DFT results

TASK on r2SCAN geometries run on In2O3:Sb (Ia-3, [Sb] = 9.5×10²⁰ cm⁻³, 3.12% of In sites), neutral dopant in a periodic supercell, site coordinated by 6 O, undoped r2SCAN lattice parameters, site symmetry -3, without SOC (remark: the same calculation in HSE06 missed its lab check; another form is close in energy, and other methods may prefer it) finished: electron conductivity effective mass = 0.463 mₑ, unscreened free-carrier plasma energy = 2.39 eV
r2SCAN on r2SCAN+rVV10 geometries run on amorphous HfO2 with 6.7 F per nm², surface F atom (bonded to Hf; 1.8 Å below the adsorbate-free surface's top heavy atom) beside intact adsorbed H2S, coverage 0.84 per nm² (remark: one small patch, and a learned potential made the glass; the surface is metastable, as it has a lower form) finished: ground-state Bader charge of F = -0.75 e, final-state partial charge on F from Bader analysis, including the charge of the core hole = 0.01 e
HSE06 on r2SCAN geometries run on one extra Y atom in organosilicate glass (SiCOH) with a 1:1 methyl:Si ratio, q = +2, midgap Fermi level, mean over the most stable site in each supercell (remark: not checked against measurements; the glass is a bond-switching model) finished: solution energy relative to an isolated Y atom = -2.99 eV
r2SCAN molecular dynamics run on Si2N2O, Si primary knock-on atom (PKA), sinoite structure, c < b < a, PKA bonded to 3 N and 1 O, 200-atom cell, 0 K, recoil along [0.4 -1 0.14], 32° from the nearest bond direction, impact parameter 0.5 Å to the Si atom 3.0 Å ahead finished: maximum displacement of the primary knock-on atom after a recoil of 11.9 eV = 0.94 angstrom, maximum displacement of the primary knock-on atom after a recoil of 17.2 eV = 1.26 angstrom, maximum displacement of the primary knock-on atom after a recoil of 20.6 eV = 1.41 angstrom, maximum displacement of the primary knock-on atom after a recoil of 24.8 eV = 1.56 angstrom, maximum displacement of the primary knock-on atom after a recoil of 29.7 eV = 1.68 angstrom, maximum displacement of the primary knock-on atom after a recoil of 35.7 eV = 1.81 angstrom
HSE06 hybrid DFT run on anatase TiO2, Al_Ti–F_O, charge +1, spin 1/2, about C1 symmetry, nucleus: Ti with 6 O at 1.88 to 2.28 Å, 2.28 Å from the atom with the most spin (remark: a lower, rearranged state exists) finished: ⁴⁷Ti hyperfine matrix eigenvalue with the smallest absolute value = 1.70 MHz, ⁴⁷Ti hyperfine matrix eigenvalue with the second-largest absolute value = 1.78 MHz, largest-magnitude principal value of the ⁴⁷Ti hyperfine tensor = 1.85 MHz, core-polarization contribution to the ⁴⁷Ti isotropic hyperfine coupling = -0.51 MHz
r2SCAN+rVV10 on rescaled r2SCAN geometries run on WC in #187, F_i center, F absorbed from F2 gas into its preferred site, coordinated to 3 W and 6 C (remark: not checked against measurements) finished: dissolution energy neglecting zero-point vibrations = 2.21 eV, solution energy including r2SCAN zero-point energy = 2.30 eV
PBEsol with a finer k-mesh on r2SCAN+rVV10 geometries run on parallel-plate capacitor of wurtzite-type Al0.86Sc0.14N(0001) with both Ir(111) plates grounded, monodomain ferroelectric 8 cation layers thick, fcc Ir strained to be commensurate with it, less abundant cation ordered into zigzag chains, sharp interfaces (remark: the same calculation in r2SCAN+rVV10 missed its lab check; includes any change in the interface's bonding) finished: Φn(P away from electrode) − Φn(P toward electrode) = -0.29 eV
r2SCAN+rVV10 run on β-Si3N4(0001) with NH2 and NH coverages of 6.0 and 6.0 nm⁻², band of the antisymmetric Si-N stretch of NH bonded to two Si (one mode per cell) at the reacting site before the step N-H* + HfCl4 → N-HfCl3* + HCl, lateral cell size 1.5 nm² (remark: not checked against measurements; less sure, as it couples to atoms that were held) finished: integrated IR absorption intensity per cell, polarised along the surface normal = 2.7 km/mol
r2SCAN meta-GGA run on In-Ga-Zn oxide (amorphous, 1:2:1 metal atomic ratio), Ga atom (bonded to 5 O; to 4 O without the defect; 2.84 Å from the defect) at interstitial H (charge -1; as a hydroxyl; nearest metals In at 2.6 Å, In at 2.6 Å, Ga at 2.7 Å, Ga at 2.8 Å and Ga at 3.0 Å) (remark: such values missed their lab check; a learned potential made the glass; metals trap two of the electrons, and in HSE06 such forms are almost never as stable as charge +1; includes a lasting rearrangement of the glass; the sign means little, as η is near 1) finished: gallium-71 quadrupolar coupling C_Q = -24.4 MHz, electric field gradient asymmetry parameter = 0.98
r2SCAN meta-GGA run on amorphous Ga-Zn oxide (Ga:Zn = 1:2), O atom (bonded to 3 Zn; 3.89 Å from the defect) at interstitial H (charge -1; as H on metal; nearest metals Zn at 1.6 Å, Zn at 1.7 Å, Zn at 2.0 Å, Zn at 2.7 Å and Zn at 3.4 Å) (remark: not checked against measurements; a learned potential made the glass; usually not the lowest form at this charge; without the cell's charged background, about 0.2 eV higher per unit of positive charge; with the core hole its sign may differ) finished: initial-state contribution to the O 1s binding energy shift from the average over O atoms in the defect-free film = -1.00 eV, initial-state O 1s core-level binding energy shift relative to the same atom in the defect-free structure = -0.27 eV
PBEsol on r2SCAN geometries run on Bi on W's site in amorphous W4N, mean over sites (remark: not checked against measurements; a learned potential made the glass; only 1 site gave a value; sites were chosen for an easy hop of the host's atom) finished: barrier to jump into a neighbouring W vacancy = 0.31 eV, activation energy of the vacancy hop relative to that of W itself (difference in barriers minus vacancy binding) = -2.28 eV
DFT (PBEsol) run on Rh at the Σ13 (431)[-111] STGB in bcc Mo, one solute per 1.01 nm² of boundary area (remark: only its sign in r2SCAN was checked against measurements) finished: Rice-Wang strengthening energy per solute atom (positive = strengthening, negative = embrittling), solute in its most stable site on either fracture surface = -0.25 eV